First-principles data

With LAK + Landauer transport, we obtain for interstitial B at the Σ11 (113)[1-10] symmetric tilt grain boundary in L12 Al3Sc (areal solute density 0.9 atoms/nm²) (remark: the same calculation in r2SCAN missed its lab check on pure metals' clean boundaries; may not be converged) an increase in resistance-area product over the clean boundary of -0.23 fΩ m², a Sharvin-corrected specific resistance of 1.54 fΩ m², a mean reflection coefficient for electrons of 46.8 % and a Landauer conductance per unit area of 0.3039 ×10¹⁵ S/m².
With PBEsol + Landauer transport, we obtain for C at the asymmetric 33.6° grain boundary (-2 -13 5)/(-3 -3 2) (Σ33) in bcc Mo (lowest-energy configuration from the search, coverage 2.86 nm⁻²) (remark: the same calculation in r2SCAN missed its lab check on pure metals' clean boundaries; a lower structure may exist) an increase in resistance-area product over the clean boundary of 0.163 fΩ m², a Sharvin-corrected specific resistance of 0.976 fΩ m², a mean electron reflection probability for incidence from the ($\bar{2}$ $\bar{1}$3 5) grain of 55.4 %, a mean electron reflection probability for incidence from the ($\bar{3}$ $\bar{3}$ 2) grain of 54.7 % and a Landauer conductance per unit area of 0.5640 ×10¹⁵ S/m².
Calculations on Σ11 (113)[1$\bar{1}$0] symmetric tilt grain boundary of CaF2-structured CoSi$_2$ with substitutional Ag on Si sites (areal solute density 2.13 atoms/nm²) with LAK + Landauer transport (remark: the same calculation in r2SCAN missed its lab check on pure metals' clean boundaries; may not be converged) yield an increase in resistance-area product over the clean boundary of -0.15 fΩ m², a Sharvin-corrected specific resistance of 1.91 fΩ m², a mean reflection coefficient for electrons of 60.4 % and a Landauer conductance per unit area of 0.3154 ×10¹⁵ S/m².
Calculations on Si substituting for Ni at the Σ3 (111)[1-10] symmetric tilt grain boundary in CsCl-type NiAl (7.04 solute atoms per nm²) with LAK + Landauer transport (remark: the same calculation in r2SCAN missed its lab check on pure metals' clean boundaries; may not be converged) yield an increase in resistance-area product over the clean boundary of 1.12 fΩ m², a Sharvin-corrected specific resistance of 1.83 fΩ m², a mean reflection coefficient for electrons of 66.4 % and a Landauer conductance per unit area of 0.3618 ×10¹⁵ S/m².
Calculations on Cl at the Σ = 9 (221)[1$\bar{1}$0] symmetric tilt grain boundary in fcc Rh (sitting substitutionally on Rh positions, solute excess counted as 2.31 solute atoms per nm²) with r2SCAN + Landauer transport (remark: this method missed its lab check on pure metals' clean boundaries; may not be converged) yield an increase in resistance-area product over the clean boundary of 0.061 fΩ m², a Sharvin-corrected specific resistance of 0.465 fΩ m², a mean reflection coefficient for electrons of 51.2 % and a Landauer conductance per unit area of 1.101 ×10¹⁵ S/m².
Calculations on the Mg-doped Σ5 (001) twist grain boundary of fcc Cu (sitting substitutionally on Cu positions, solute excess counted as 3.13 solute atoms per nm²) with PBEsol + Landauer transport (remark: the same calculation in r2SCAN missed its lab check on pure metals' clean boundaries; may not be converged) yield an increase in resistance-area product over the clean boundary of 0.025 fΩ m², a Sharvin-corrected specific resistance of 0.185 fΩ m², a mean reflection coefficient for electrons of 17.1 % and a Landauer conductance per unit area of 0.9211 ×10¹⁵ S/m².
Calculations on N at the (10$\bar{1}$3)[1$\bar{2}$10] symmetric tilt boundary in hexagonal close-packed Ru (interstitial site, solute coverage 2.25 atoms/nm²) with r2SCAN + Landauer transport (remark: this method missed its lab check on pure metals' clean boundaries; may not be converged) yield an increase in resistance-area product over the clean boundary of 0.072 fΩ m², a Sharvin-corrected specific resistance of 0.390 fΩ m², a mean reflection coefficient for electrons of 40.7 % and a Landauer conductance per unit area of 1.043 ×10¹⁵ S/m².
With PBEsol + Landauer transport, we obtain for Cl at the Σ5 (310)[001] symmetric tilt grain boundary in fcc Ir (sitting substitutionally on Ir positions, solute excess counted as 4.28 solute atoms per nm²) (remark: the same calculation in r2SCAN missed its lab check on pure metals' clean boundaries; the solute changed the boundary's structure; the functionals differ widely on the added resistance; may not be converged) an increase in resistance-area product over the clean boundary of 0.127 fΩ m², a Sharvin-corrected specific resistance of 0.911 fΩ m², a mean reflection coefficient for electrons of 65.2 % and a Landauer conductance per unit area of 0.7156 ×10¹⁵ S/m².
Calculations on the B-containing (110) twin boundary of NiSi (structure type MnP, B in interstitial positions) (areal solute density 1.47 atoms/nm²) with PBEsol + Landauer transport (remark: the same calculation in r2SCAN missed its lab check on pure metals' clean boundaries; may not be converged) yield an increase in resistance-area product over the clean boundary of 0.040 fΩ m², a Sharvin-corrected specific resistance of 1.19 fΩ m², a mean reflection coefficient for electrons of 42.4 % and a Landauer conductance per unit area of 0.3556 ×10¹⁵ S/m².
Calculations on Zn substituting for Al at the (101)[010] symmetric tilt grain boundary in θ-CuAl$_2$ (areal solute density 1.08 atoms/nm²) with LAK + Landauer transport (remark: the same calculation in r2SCAN missed its lab check on pure metals' clean boundaries; a lower structure of the clean boundary exists; may not be converged) yield an increase in resistance-area product over the clean boundary of -0.013 fΩ m², a Sharvin-corrected specific resistance of 0.664 fΩ m², a mean reflection coefficient for electrons of 38.8 % and a Landauer conductance per unit area of 0.5852 ×10¹⁵ S/m².
With PBEsol + Landauer transport, we obtain for Ru substituting for Al at the Σ7 (321)[-111] symmetric tilt grain boundary in CsCl-type RuAl (1.0 solute atoms per nm²) (remark: the same calculation in r2SCAN missed its lab check on pure metals' clean boundaries; may not be converged) an increase in resistance-area product over the clean boundary of 0.010 fΩ m², a Sharvin-corrected specific resistance of 1.08 fΩ m², a mean reflection coefficient for electrons of 59.5 % and a Landauer conductance per unit area of 0.5534 ×10¹⁵ S/m².
Calculations on Si at the [1$\bar{1}$0]-tilt Σ11 (113) symmetric grain boundary in fcc Al (sitting substitutionally on Al positions, solute excess counted as 7.56 solute atoms per nm²) with LAK + Landauer transport (remark: the same calculation in r2SCAN missed its lab check on pure metals' clean boundaries; may not be converged) yield an increase in resistance-area product over the clean boundary of 0.052 fΩ m², a Sharvin-corrected specific resistance of 0.413 fΩ m², a mean reflection coefficient for electrons of 36.8 % and a Landauer conductance per unit area of 0.8910 ×10¹⁵ S/m².